Calculated properties

DFT-HSE06 gives a V_{O}-In_{Hf} pair in monoclinic hafnia in P21/c, monoclinic (in its lowest form at each charge) (remark: not checked against measurements) a ΔEf (q = +1, EF = E_VBM) at a hydrostatic volume change ΔV/V0 = -1.5% of 27 meV, a ΔEf (q = +1, EF = E_VBM) at a hydrostatic volume change ΔV/V0 = +1.5% of -42 meV, a change in defect formation energy at -2% biaxial strain in the (001) plane for charge state +1, with the Fermi level at the VBM of -72 meV, a change in defect formation energy at +2% biaxial strain in the (001) plane for charge state +1, with the Fermi level at the VBM of -57 meV, a strain-induced shift in formation energy for charge state q = +1 with EF at the valence band maximum, uniaxial stress along [100], ε = -1% of -11 meV and a strain-induced shift in formation energy for charge state q = +1 with EF at the valence band maximum, uniaxial stress along [100], ε = +1% of 5 meV. DFT-HSE06 gives a B_{C}-As_{Si} pair in 4H-silicon carbide (in its lowest form at each charge) (remark: not checked against measurements) a ΔEf (q = +1, EF = E_VBM) at a hydrostatic volume change ΔV/V0 = -1.5% of 141 meV, a ΔEf (q = +1, EF = E_VBM) at a hydrostatic volume change ΔV/V0 = +1.5% of -139 meV, a change in defect formation energy at -2% biaxial strain in the (001) plane for charge state +1, with the Fermi level at the VBM of 342 meV, a change in defect formation energy at +2% biaxial strain in the (001) plane for charge state +1, with the Fermi level at the VBM of -183 meV, a formation energy at -1% strain under [100] uniaxial stress relative to the unstrained crystal, charge state +1, energetically most favourable orientation, Fermi level at the valence band maximum of 59 meV and a formation energy at +1% strain under [100] uniaxial stress relative to the unstrained crystal, charge state +1, energetically most favourable orientation, Fermi level at the valence band maximum of -65 meV. DFT-HSE06 gives a Si_{Ge}-N_{Ge} pair in germanium (in its lowest form at each charge) a change in defect formation energy at -1.5% volumetric strain under hydrostatic deformation, charge state 0 of -161 meV, a change in defect formation energy at +1.5% volumetric strain under hydrostatic deformation, charge state 0 of 150 meV, an E_f(ε) − E_f(0) for charge state q = 0, biaxial strain ε = -2% in the (001) plane, most favorable orientation of -328 meV, an E_f(ε) − E_f(0) for charge state q = 0, biaxial strain ε = +2% in the (001) plane, most favorable orientation of 206 meV, a formation enthalpy change of the defect in charge state 0 with uniaxial loading along [110] to -1% strain, preferred orientation of -125 meV and a formation enthalpy change of the defect in charge state 0 with uniaxial loading along [110] to +1% strain, preferred orientation of 0 meV. DFT-HSE06 gives a Zr_{Y}-F_{O} pair in bixbyite yttria (in its lowest form at each charge) (remark: not checked against measurements) a change in defect formation energy at -1.5% volumetric strain under hydrostatic deformation, charge state 0 of 9 meV, a change in defect formation energy at +1.5% volumetric strain under hydrostatic deformation, charge state 0 of -13 meV, an E_f(ε) − E_f(0) for charge state q = 0, biaxial strain ε = -2% in the (001) plane, most favorable orientation of -14 meV, an E_f(ε) − E_f(0) for charge state q = 0, biaxial strain ε = +2% in the (001) plane, most favorable orientation of -64 meV, a formation enthalpy change of the defect in charge state 0 with uniaxial loading along [110] to -1% strain, preferred orientation of -41 meV and a formation enthalpy change of the defect in charge state 0 with uniaxial loading along [110] to +1% strain, preferred orientation of -34 meV.